Computed values

According to r2SCAN, CuNi6V2 (P4_2/mnm) has an average volume per atom of 10.9 Å^3/atom.